Sr12Ga8Al6O32Te (I-4, tetragonal) | DFT (r2SCAN) | magnetization M 0.0 μ_B/atom
Ni2ZnGe (Fm-3m, cubic), nonmagnetic calculation | DFT (r2SCAN) | volume 12 Å³ per atom
KNaMgGeO4 (100) (I-4, tetragonal) | DFT (r2SCAN) | r2SCAN energy change on adsorption of H2 without dissociation -0.18 eV
YAgTe2 (P-421m) | DFT (r2SCAN) | formation energy per atom -1.1 eV/atom
Mn8Sb16O33 (P1, triclinic) | r2SCAN+U | B0 46 GPa
ZnAlMoO4 (101) (P-4m2, tetragonal) | DFT (r2SCAN) (remark: may be polar) | surface energy 2.1 J m⁻²
Mg2ZnTe3O12 (C2/m) | hybrid DFT (HSE06) | calculated band gap Eg 3.6 eV
CeIn5(BO3)6 (P-3, trigonal) | hybrid DFT (HSE06) | calculated SOC-corrected band gap 2.59 eV
Pd3Au6Sn (Cmmm, orthorhombic) | r2SCAN+rVV10 | volume 17 Å³ per atom
FeCo47Si23B (Pm, monoclinic) | DFT (r2SCAN) | mass density 7.71 g/cm³ | energy above the lowest-energy combination of other phases 30 meV per atom | cohesive energy per atom 5.02 eV/atom | DOS(EF) 0.45 per eV per atom
LaPd4Te2 (P42/mnm, tetragonal) | DFT (r2SCAN) | B0 113 GPa
double perovskite strontium yttrium tantalate (001) | HSE06, as a correction to r2SCAN (remark: from the mean of two faces 1.4 eV apart; about 1.6 eV more on a face of like energy) | EA (HSE06) 0.42 eV | HSE06 depth of the valence band maximum below the vacuum level 5.92 eV